{"compound": "bare cubic TaN(100), distorted", "system": "O atom (bonded to H and C, and to Ta of the surface) of intact adsorbed EtOH, coverage 0.65 per nm²", "method": "RPBE ΔSCF on r2SCAN+rVV10 geometries", "remark": "its lab check passed, but had no case like this; the thin slab distorts; the surface is metastable, as it has a lower form; the slab is probably too thin, so it may be 0.4 eV off", "O 1s binding energy (referenced to the Fermi level, calibrated to one measured line) [eV]": 534.47}
{"compound": "N2(a) → 2 N(a), NiAl(110), Al/Ni termination", "method": "optB88-vdW//rev-vdW-DF2", "remark": "the same calculation in rev-vdW-DF2 missed its lab check", "activation energy from the adsorbed reactant [eV]": 1.87, "apparent activation energy relative to the gas-phase reactant [eV]": 1.72}
{"compound": "monoclinic HfO2", "space_group": "P21/c, no. 14", "system": "boron interstitial defect (B_{i}), net spin 1 μB at charge +2 and 0 μB at charge +1, in a metastable form at charge +2", "method": "HSE06", "remark": "one charge is never the lowest (negative U); the host also self-traps holes; such barriers missed their lab check, and real ones can be far lower", "classical activation energy for hole capture at charge +1, from the CC diagram [eV]": 0.51, "Marcus hole-capture barrier, q = +1 [eV]": 0.44}
{"compound": "gas-phase reaction Hf(CH3O)(MeCp)2(CH3) + SiH3OH → Hf(OSiH3)(MeCp)2(CH3) + CH3OH", "system": "second reactant: a molecular model of a lone silanol, in its smallest model; surface modeled: silica", "method": "PW6B95-D3(BJ)//ωB97X-D3(BJ)", "remark": "not checked against measurements", "ΔH_rxn at 298 K [kJ/mol]": -24.8}
{"compound": "amorphous In-Zn-O with In:Zn = 2:1", "system": "hydroxyl's O at interstitial H (charge +1)", "method": "LAK ΔSCF on r2SCAN geometries", "remark": "a learned potential made the glass; some sites include a lasting rearrangement of the glass", "1-standard-deviation spread of the O 1s XPS chemical shift over 8 sites [eV]": 0.40}
{"compound": "F_Ti in C49-TiSi2(021) (Si termination, site depth 1.0 Å)", "system": "axes a < c < b, F relaxes off the site", "method": "r2SCAN+rVV10 on rescaled rev-vdW-DF2 geometries", "remark": "the same calculation in rev-vdW-DF2 missed its lab check on pure metals; the real surface would probably be partly covered by its own adatoms; metastable, as the impurity lies over 1 eV lower away from the site", "E_f(F_Ti) vs. HF(g) − 0.5 H2(g) and solid Ti [eV]": 2.95, "energy of segregation from the corresponding site 4.5 Å deep to this site (negative if favorable) [eV]": -1.37}
{"compound": "CH2NC adsorbed on the (010) surface of NiSi with mixed Ni/Si termination (lattice parameters b < a < c)", "method": "rev-vdW-DF2", "q_ads (Bader) [e]": -1.95, "adsorption-induced work function change at a coverage of one adsorbate per 1.16 nm² [eV]": -0.17, "highest harmonic vibrational frequency of the adsorbate [cm⁻¹]": 2998}
{"compound": "gaseous SbCl3(NH3)", "system": "name: amminetrichloroantimony", "method": "B2GP-PLYP-D3(BJ)//ωB97X-D3(BJ)", "remark": "not checked against measurements", "vertical IP [eV]": 9.70, "adiabatic IP [eV]": 9.08, "EA_ad (anion is a loosely bound fragment complex) [eV]": 1.63, "vertical electron detachment energy of the weakly bound anionic fragment complex [eV]": 3.74}
{"compound": "methylated amorphous SiO2 as a model for SiOCH, with 2.8 Si–CH3 nm⁻² and 1.4 OH nm⁻²", "system": "reaction OH* + APTES → C9H22NO3Si* + H2O (APTES = (3-aminopropyl)triethoxysilane), 1.45 nm² cell", "method": "ωB97M-V//r2SCAN+rVV10", "remark": "not checked against measurements; one patch of a glass that a learned potential made; the slab may have a lower form", "reaction energy with the products still adsorbed, referenced to the separated reactants [eV]": -0.60, "overall reaction energy, separated reactants to separated products [eV]": -0.22, "by-product desorption energy [eV]": 0.38}
{"compound": "clean TiN(100) slab", "system": "etch step *NH + HBr(g) → Br (on 1 Ti) + *NH-H (HBr splitting its H-Br bond; once the site has reacted with 1 HBr), 1.16 nm² cell", "method": "RPBE//r2SCAN+rVV10", "remark": "not checked against measurements", "binding energy of the reactant on the surface before reaction (negative if bound) [eV]": -0.18, "ΔE from the separated reactants to the product [eV]": -0.22}
{"compound": "freestanding 4-cation-layer (001) slab cleaved from bulk C2/m β-Ga2O3", "system": "indexed on a 12.2 × 3.0 × 5.8 Å cell, bare", "method": "r2SCAN+rVV10", "remark": "not checked against measurements; it may have no barrier to the lower form; only metastable", "interlayer spacing between cation layers 1 and 2 (numbered from the surface with the higher vacuum level) [Å]": 2.755, "interlayer spacing between cation layers 2 and 3 (numbered from the surface with the higher vacuum level) [Å]": 2.993, "interlayer spacing between cation layers 3 and 4 (numbered from the surface with the higher vacuum level) [Å]": 2.880}
{"compound": "the gas-phase reaction MoOCl3 + SiH4 → Mo(O)HCl2 + SiH3Cl", "method": "transition-state theory on ωB97M-V//PBE0-D3(BJ)", "remark": "not checked against measurements", "log10 of the reaction frequency per molecule (s⁻¹) in 100 Pa of co-reactant at 200 °C": -3.6, "log10 of the reaction frequency per molecule (s⁻¹) in 100 Pa of co-reactant at 300 °C": -2.6, "log10 of the reaction frequency per molecule (s⁻¹) in 100 Pa of co-reactant at 400 °C": -1.8}
{"compound": "W", "space_group": "Im-3m, no. 229", "system": "Nb_W at the unstable stacking fault along the 1/2[11-1] slip path on (112)", "method": "RPBE on r2SCAN geometries", "remark": "not checked against measurements", "ΔE_seg (site adjacent to the fault plane, nearest position, negative = segregation favored) [eV]": 0.010}
{"compound": "amorphous indium gallium zinc oxide with an atomic ratio of In:Ga:Zn = 2:1:2", "system": "O atom (neighbours Ga at 1.80 Å (which has 4 O), Ga at 1.89 Å (3 O), Zn at 1.95 Å (5 O); 3.0 Å from the defect) at an O vacancy holding one H (charge -1; as H on metal; the missing O was bonded to 1 In, 1 Ga and 2 Zn; nearest metals Ga at 1.5 Å, In at 1.9 Å, Zn at 2.2 Å, In at 3.0 Å and In at 3.6 Å)", "method": "LAK on r2SCAN geometries", "remark": "such values missed their lab check; a learned potential made the glass; metals trap two of the electrons, and in HSE06 such forms are almost never as stable as charge +1", "¹⁷O quadrupole coupling C_Q (eQV_zz/h) [MHz]": 4.65, "asymmetry ηQ of the quadrupole coupling tensor": 0.42}
{"compound": "4H-SiC", "space_group": "P63mc", "system": "interstitial Ni, 4H polytype, charge +2, spin 1, about C3v symmetry, nucleus: Ni with 6 C at 2.08 to 2.26 Å and 6 Si at 2.15 to 2.56 Å, part of the defect and with the most spin", "method": "r2SCAN on HSE06 geometries", "net unpaired spin inside the atomic Voronoi polyhedron [electrons]": 1.161}
{"compound": "F + Kr system (two neutral atoms in free space)", "system": "lowest electronic state found, relative to the separate atoms", "method": "scalar-relativistic MP2", "remark": "not checked against measurements", "interatomic potential at 1 Å [eV]": 48.88, "interatomic potential at 1.1 Å [eV]": 30.00, "interatomic potential at 1.2 Å [eV]": 18.91, "interatomic potential at 1.3 Å [eV]": 12.19, "interatomic potential at 1.4 Å [eV]": 7.930, "interatomic potential at 1.5 Å [eV]": 5.115}
{"compound": "gas-phase reaction SiMe3F → SiMe3 + F", "method": "a collision-limit estimate on CCSD(T)//PBE0-D3(BJ)", "remark": "not checked against measurements", "log10 of the upper-bound first-order rate constant (s⁻¹) in the high-pressure limit at 200 °C": -56.1, "log10 of the upper-bound first-order rate constant (s⁻¹) in the high-pressure limit at 300 °C": -43.3, "log10 of the upper-bound first-order rate constant (s⁻¹) in the high-pressure limit at 400 °C": -34.3}
{"compound": "wurtzite BeO", "space_group": "P63mc", "system": "interstitial H, charge +1, no free-carrier scattering, 1e20 defects/cm³, averaged over directions", "method": "HSE06 (partly with r2SCAN force constants) + T-matrix and Boltzmann transport", "remark": "the same calculation in r2SCAN missed its lab check on dopants that give free carriers; the defect's scattering is probably a little low; rough, as an atom is too loosely held to be harmonic", "loss of lattice thermal conductivity (LTC) at 300 K [%]": 53, "excess thermal resistivity at 300 K [m K/kW]": 3.0}
{"compound": "amorphous Si3N4, surface groups: 4.3 NH2/nm² + 4.3 NH/nm²", "system": "reaction N-H* + HfCp(NMe2)3 → N-Hf(C5H5)(NMe2)2* + HNMe2 (HfCp(NMe2)3 = (cyclopentadienyl)tris(dimethylamido)hafnium) at a full inhibitor layer of butylamine (bound by BuNH2 → C4H11N*; 1.7 per nm²), 1.16 nm² cell, gas at 10 Pa", "method": "transition-state theory on rev-vdW-DF2//r2SCAN+rVV10", "remark": "not checked against measurements; a spectator ligand has slipped on or left its metal; an unconfirmed saddle; its edge-sharing tetrahedra may be unusually reactive; one patch of a glass that a learned potential made; the separated products may be too high; the slab has a lower form; with estimated vibrations", "log10 of net reaction events per site per second at 150 °C, disregarding competing reactions": -8.2, "log10 of net reaction events per site per second at 250 °C, disregarding competing reactions": -7.6, "log10 of net reaction events per site per second at 350 °C, disregarding competing reactions": -7.1}
{"compound": "bare Co(0001)", "system": "surface Co atom (bonded to 9 Co, and to S of the adsorbate; level with the adsorbate-free surface's top heavy atom) beside reacted MeSO3H (split into CH3O2S (on Co) and OH (on Co)), coverage 1.19 per nm²", "method": "RPBE ΔSCF on r2SCAN+rVV10 geometries", "remark": "its lab check passed, but had no case like this; its calibration, in a metal, may not carry over; other products may be lower; about the mean of a spin-split line", "Co 2p3/2 binding energy (referenced to the Fermi level, calibrated to one measured line) [eV]": 778.23}
{"compound": "acetylacetone (enol) adsorbed on amorphous Si2N2O with 1.7 NH2, 3.4 OH and 3.4 NH per nm²", "system": "coverage 0.85 per nm², intact", "method": "RPBE-D3//r2SCAN+rVV10", "remark": "not checked against measurements; one small patch, and a learned potential made the glass; the surface is metastable, as it has a lower form", "E_ads (negative for stable adsorption) [eV]": -0.75}
{"compound": "SiF3CH3 adsorbate on a tetragonal MoSi2(112) slab with Si termination and a pre-existing F adlayer of 14.5 atoms nm⁻²", "system": "1.24 nm² cell", "method": "rev-vdW-DF2", "remark": "the surface itself rearranges; the layer rearranges into a lower form than its reference; an adsorbed state may be short-lived; may include a further rebuilding of the surface", "q_ads (Bader) [e]": 0.01, "Δφ on adsorption [eV]": -0.33, "highest harmonic vibrational frequency of the adsorbate [cm⁻¹]": 3045}
{"compound": "amorphous In-Ga-Zn oxide (In:Ga:Zn = 1:2:1)", "system": "In atom (bonded to 6 O at 2.08 to 2.44 Å), defect-free, quenched sample 2", "method": "r2SCAN", "remark": "such values missed their lab check, which had only other elements; a learned potential made the glass", "quadrupole coupling constant C_Q of ¹¹⁵In [MHz]": 173, "asymmetry ηQ of the quadrupole coupling tensor": 0.26}
{"compound": "rock-salt BiLu", "method": "r2SCAN + Boltzmann transport with electron-phonon scattering", "remark": "this method missed its lab check; without dispersion, so weakly bound layers or chains may lie too far apart", "phonon contribution to the electrical resistivity at 295 K [μΩ cm]": 26.1, "electron mean free path λ at 295 K, from the ρλ product and the phonon-limited resistivity [nm]": 28.0}
{"compound": "w-Al0.67Sc0.33N(0001) capacitor (Al(111) electrodes, shorted, V = 0)", "system": "8 cation planes thick, ordered alloy with zigzag chains of the rarer cation, fcc Al strained to fit the film, abrupt single-domain model, with 1/3 O added for each outermost cation at its top interface, polarized away from the top interface", "method": "LDA on r2SCAN+rVV10 geometries", "remark": "not checked against measurements; an electrode reconstructed; an electrode reconstructed in the reference capacitor; includes any change in the interface's reconstruction", "uncorrected change in energy on oxygen uptake by the stoichiometric interface, with O2 at 0 K as reference [eV per O added]": -4.69}
{"compound": "an isolated pair of neutral Mn and Ni atoms", "system": "lowest electronic state found, spin-unrestricted", "method": "scalar-relativistic r2SCAN", "net number of unpaired spins at a separation of 1.2 Å": 3, "net number of unpaired spins at a separation of 1.3 Å": 5, "net number of unpaired spins at a separation of 1.4 Å": 5, "net number of unpaired spins at a separation of 1.5 Å": 5, "net number of unpaired spins at a separation of 1.6 Å": 5, "net number of unpaired spins at a separation of 1.8 Å": 5}
{"compound": "CH2CO adsorbed on Ru(10-11)", "method": "detailed balance with unit sticking on RPBE//rev-vdW-DF2", "remark": "the same calculation in rev-vdW-DF2 missed its lab check on binding energies", "common logarithm of the desorption rate coefficient k_des in s⁻¹ at 200 °C": 3.0, "common logarithm of the desorption rate coefficient k_des in s⁻¹ at 300 °C": 5.6, "common logarithm of the desorption rate coefficient k_des in s⁻¹ at 400 °C": 7.5}
{"compound": "GaN", "system": "boron interstitial defect (B_{i}), charge +3, no free-carrier scattering, averaged over directions", "method": "PBEsol (partly with r2SCAN force constants) + T-matrix and Boltzmann transport", "remark": "the same calculation in r2SCAN missed its lab check on dopants that give free carriers; the defect's scattering is probably a little low; rough, as it's largely extrapolated to long waves; from a small supercell, whose images affect the defect strongly; rough, as an atom is too loosely held to be harmonic; the force constants are rough", "lattice thermal conductivity at 300 K for a defect concentration of 1 × 10²¹ cm⁻³ [W m⁻¹ K⁻¹]": 11.0}
{"compound": "gaseous Ir(acac)(C2H4)", "system": "name: (acetylacetonato)(ethylene)iridium", "method": "ωB97X-D3(BJ)", "ZPVE [eV]": 4.589}
{"compound": "CaF2", "space_group": "Fm-3m", "system": "Na migration by the interstitial mechanism, path: the lowest for long-range travel, charge +1", "method": "HSE06", "remark": "not checked against measurements", "lowest eigenvalue of the saddle-point elastic dipole tensor relative to the orientation-averaged ground state (positive for lattice expansion) [eV]": 2.7, "intermediate principal value of the saddle-point elastic dipole tensor relative to the orientation-averaged ground state (positive = expansive) [eV]": 3.9, "ΔP_max, largest principal elastic dipole of the transition state after subtracting the orientation-averaged ground-state dipole (positive for dilatation of the crystal) [eV]": 10.4}
{"compound": "gas-phase reaction Ga(OiPr) → Ga + OiPr", "method": "a collision-limit estimate on ωB97M-V//PBE0-D3(BJ)", "remark": "not checked against measurements", "log10 of the upper-bound first-order rate constant (s⁻¹) in the high-pressure limit at 200 °C": -27.7, "log10 of the upper-bound first-order rate constant (s⁻¹) in the high-pressure limit at 300 °C": -20.0, "log10 of the upper-bound first-order rate constant (s⁻¹) in the high-pressure limit at 400 °C": -14.6}
{"compound": "N on O's site in amorphous In-Ga-Zn oxide (In:Ga:Zn = 3:2:1)", "system": "at an O site originally bonded to Ga at 2.00 Å, In at 2.15 Å, In at 2.17 Å, In at 2.23 Å", "method": "HSE06", "remark": "a learned potential made the glass; not checked against measurements, and a related check on crystals missed; a single hole may be bound too weakly; one site in one model", "effective electron correlation energy (U) [eV]": -0.11}